AlN(10-10) surface with each top-layer Al capped by one OH and each top-layer N by one H, band of the Al-O stretch of OH bonded to Al (mixed with the motion of the slab's own bonds; 2 modes per cell) at the reacting site after the step O-H* + SiMe3(NMe2) → O-SiMe3* + HNMe2, in-plane cell area of 0.9 nm² | rev-vdW-DF2 (remark: the product may have lower forms) | average length of the stretching bonds 1.748 Å
reaction Sc(Me-amd)Cp2* → ScCp2* + Me-amd* on Al/Sc-terminated Al3Sc(111) precovered with 6.9 CH3 per nm², 2.03 nm² cell, Me-amd: N,N'-dimethylacetamidinate | optB88-vdW//rev-vdW-DF2 (remark: the same calculation in rev-vdW-DF2 missed its lab check on clean surfaces' barriers; the layer rearranges into a higher form than its reference, and a lower one may exist; DFT didn't follow the whole path) | barrier height from the adsorbed reactant to the transition state 2.80 eV | apparent activation energy relative to the gas-phase reactant 1.87 eV
amorphous HfO2 with 6.7 OH per nm², surface O atom (bonded to H and Hf, and to Si of the adsorbate; accepting an H bond from O; level with the adsorbate-free surface's top heavy atom) beside intact adsorbed SiF2, coverage 0.84 per nm² | r²SCAN ΔSCF on r²SCAN+rVV10 geometries (remark: its lab check passed, but had no case like this; one small patch, and a learned potential made the glass) | O 1s binding energy (referenced to the vacuum level of the adsorbate-free surface, calibrated to one measured line) 537.39 eV | O 1s binding energy shift relative to the substrate peak 3.04 eV | initial-state term of ΔEB(O 1s) relative to the substrate line 1.62 eV | final-state contribution to the O 1s core-level shift relative to the substrate peak 1.42 eV
bare β-Si3N4(0001), reaction ZrCl4 → ZrCl3* + Cl* (dissociative adsorption), 1.50 nm² cell | r²SCAN+rVV10 (remark: other bonds change too; charges from the smooth valence density) | Q_Bader (gas-derived atoms, transition state) -0.26 e
shorted thin-film capacitor of wurtzite-structured Al0.67Sc0.33N(0001) with Ti-terminated TiN(111) as top and bottom electrodes, 8 cation planes thick, ordered alloy with zigzag chains of the rarer cation, rock-salt TiN strained to fit the film, single domain, with 1/3 F added for each outermost cation at its top interface, polarized away from the top interface, planes counted from the interface that the polarization points away from | r²SCAN+rVV10 (remark: not checked against measurements; the electrode is strained by up to 5.6%; an interface reacted) | cation ⟨q_Bader⟩ in cation layer 1 1.86 e | cation ⟨q_Bader⟩ in cation layer 2 2.18 e | cation ⟨q_Bader⟩ in cation layer 3 2.23 e | cation ⟨q_Bader⟩ in cation layer 4 2.23 e | cation ⟨q_Bader⟩ in cation layer 5 2.23 e | cation ⟨q_Bader⟩ in cation layer 6 2.22 e
monoclinic Hf0.75Zr0.25O2 (P21/c) alloyed with Ge at 3.12% of the metal sites, σ = 0, single SQS configuration, Hf23Zr8GeO64 | r²SCAN (remark: not checked against measurements) | calculated energy gap (counting any defect levels) 4.26 eV
single Bi atom adsorbed on Ru(10-10) | GGA-PBEsol | distance to the closest Ru atom at the transition state for the easiest surface hop 2.60 Å | saddle-point height over the outermost atom of the clean surface, lowest-energy hopping path 1.78 Å | q_Bader at the saddle point of the easiest hop 0.23 e | magnitude of the Hirshfeld atomic spin population N↑ − N↓ of the adatom at the easiest hop's saddle point 0.00 Bohr magnetons
Ge4Se3S (P-1), N on Se's site, an ordered alloy, on the 2i site with 3 Ge neighbours at a mean 2.56 Å, in the growth that favours it most, with chemical potentials relative to the elements of -1.03 eV for N and -0.48 eV for Se | r²SCAN+rVV10 with HSE06 band edges (remark: not checked against measurements) | formation energy (charge 0, Fermi level at VBM) 2.44 eV | formation energy (charge -1, Fermi level at VBM) 2.60 eV | defect formation energy with EF halfway between the VBM and CBM 1.87 eV